Computed values

Al2PSb (Pmc21), -1% biaxial strain in the (001) plane by PET-OMat-S+D3(BJ) (machine-learned potential) → energy relative to the unstrained structure 2.330 meV/atom, average in-plane normal stress (+ tensile, − compressive) -1.565 GPa